Simulation summary

* Si-I, substitutional Pt next to substitutional Te, net spin 1 μB at charge +1 and 0 μB at charge 0: HSE06 (remark: the spin is unsure) generalised configuration coordinate offset ΔQ between the +1 and 0 charge states 3.02 amu^½ Å, max. atomic displacement, +1/0 0.15 Å
* wurtzite GaN (P63mc), substitutional Ca on the Ga site next to substitutional Mn on the Ga site, net spin 4 μB at charge -1 and 5 μB at charge -2: HISS (remark: the pair isn't bound at some charges) generalised configuration coordinate offset ΔQ between the -1 and -2 charge states 1.48 amu^½ Å, max. atomic displacement, -1/-2 0.21 Å
* 4H-SiC, substitutional As on the Si site next to substitutional Cl on the C site, on the hexagonal site of C and the hexagonal site of Si, net spin 0 μB at charge +2 and 1 μB at charge +1, in a metastable form at charge +2: HSE06 (remark: depends on the cell's size) generalised configuration coordinate offset ΔQ between the +2 and +1 charge states 1.38 amu^½ Å, max. atomic displacement, +2/+1 0.24 Å
* alpha-quartz SiO2, substitutional P on the Si site next to a Si vacancy, net spin 1 μB at charge -2 and 0 μB at charge -3, in a metastable form at charge -3: DD-r2SCAN (remark: one charge is never the lowest (negative U); an unsure charge correction) generalised configuration coordinate offset ΔQ between the -2 and -3 charge states 5.66 amu^½ Å, max. atomic displacement, -2/-3 0.68 Å
* β-Si3N4, substitutional P on the Si site next to an O interstitial, net spin 1 μB at charge -2 and 0 μB at charge -3, in a metastable form at charge -3: HSE06 (remark: one charge is never the lowest (negative U)) generalised configuration coordinate offset ΔQ between the -2 and -3 charge states 8.20 amu^½ Å, max. atomic displacement, -2/-3 1.11 Å
* corundum (Al2O3), substitutional Ge on the Al site next to an O vacancy, net spin 1 μB at charge 0 and 0 μB at charge -1: HSE06 generalised configuration coordinate offset ΔQ between the 0 and -1 charge states 1.66 amu^½ Å, max. atomic displacement, 0/-1 0.17 Å
* wurtzite AlN (P63mc), substitutional Zn on the Al site next to an Al vacancy, net spin 3 μB at charge -1 and 2 μB at charge -2: DD-r2SCAN (remark: the spin is unsure; the pair isn't bound at some charges) generalised configuration coordinate offset ΔQ between the -1 and -2 charge states 1.17 amu^½ Å, max. atomic displacement, -1/-2 0.13 Å
* hexagonal La2O3, O interstitial, net spin 0 μB at charge 0 and 1 μB at charge -1, in a metastable form at charge 0: DD-r2SCAN (remark: one charge is never the lowest (negative U)) generalised configuration coordinate offset ΔQ between the 0 and -1 charge states 6.07 amu^½ Å, max. atomic displacement, 0/-1 0.93 Å